Computed values

With HSE06, we obtain for WFeIrRh (No. 119) a calculated band gap of 0.00 eV. With HSE06, we obtain for Sc2Au2SnGe (No. 115) a calculated band gap of 0.41 eV. With HSE06, we obtain for MgCd4Te5 (No. 160) (+2.25% [1-100] uniaxial strain, lateral dimensions fixed) a calculated band gap of 1.60 eV. Calculations on InAl3P4 (P-4m2) (at 2 GPa) with HSE06 yield a calculated band gap of 2.20 eV. With optB88-vdW, we obtain for CaPtN (P42/mmc) a calculated band gap of 0.00 eV. With HISS, we obtain for NiCu2Zn (Fm-3m) a calculated band gap of 0.00 eV. Calculations on LaRu2Si2N (I4/mmm) (+3% uniaxial strain along [110]) with HSE12s yield a calculated band gap of 0.00 eV. With GW (G₀W₀@r2SCAN), we obtain for NaCuC2 (No. 123) (ε_[100] = +0.5%, uniaxial) a calculated band gap of 2.05 eV. Calculations on TiSi2C3 (No. 156) (at the lattice parameters of TaSi2C3) with evGW0@r2SCAN yield a calculated band gap of 1.97 eV. With PBEsol, we obtain for Cd3Zn5S5Se3 (No. 156) (at the lattice parameters of Mg3Zn5S5Se3) a calculated band gap of 1.13 eV. Calculations on NaLi2TlI4 (No. 65) with DD-r2SCANH yield a calculated band gap of 4.72 eV. With r2SCAN+SOC, we obtain for SrCu2Ag3 (R3m) a calculated band gap of 0.00 eV. With WC, we obtain for Pt6GaGe (No. 121) a calculated band gap of 0.00 eV. Calculations on LaMnSi (No. 129) with r2SCAN+D3(BJ)+SOC yield a calculated band gap of 0.00 eV. With PBEsol, we obtain for WTaGeSi3 (No. 38) a calculated band gap of 0.00 eV. With HSE06, we obtain for Mg2AgPtSb2 (No. 115) a calculated band gap of 0.00 eV.